DFT results

We ran r2SCAN+SOC on the lead mercury sulfide PbHgS2 (P3m1) and found that its average volume per atom is 30.2 A^3/atom.